Calculated properties

According to HSEsol, the (100) surface of WTiO4 (space group P21212) (9.3 Å film) (remark: doubtful: it includes the strain energy of another functional's geometry) has a specific surface energy of 0.89 J/m^2.
At the DFT (PBEsol) level, the (10-10) rhombohedral IrNi surface (space group R-3m) (3.8 Å film) shows a specific surface energy of 2.96 J/m^2.
At the hybrid DFT (HSE06) level, the (11-20) trigonal Ta3TiC2Sn2 surface (space group P3m1) (6.4 Å film) (remark: doubtful: it includes the strain energy of another functional's geometry) shows a specific surface energy of 2.16 J/m^2.
According to DFT-LDA, the (100) tetragonal ordered PbSe0.4Te0.6 surface (space group I4/mmm) (8.9 Å film) has a specific surface energy of 0.36 J/m^2.
At the hybrid DFT (HSE06) level, the (110) rutile VO2 surface (12.8 Å film) (remark: doubtful: it includes the strain energy of another functional's geometry) shows a specific surface energy of -0.11 J/m^2.
At the DFT (PBEsol) level, the (11-20) trigonal Pd2Ga2Al surface (space group P-3m1) (8.4 Å film) shows a specific surface energy of 1.30 J/m^2.
At the rMS-RPBEl level, the (010) surface of ZrTiN (space group Pmmn) (10.3 Å film) (remark: doubtful: it includes the strain energy of another functional's geometry) shows a specific surface energy of 1.67 J/m^2.
According to SevenNet-l3i5 (machine-learned potential), the (10-10) surface of Sc3Pt2 (space group P-3m1) (7.9 Å film) has a specific surface energy of 1.14 J/m^2.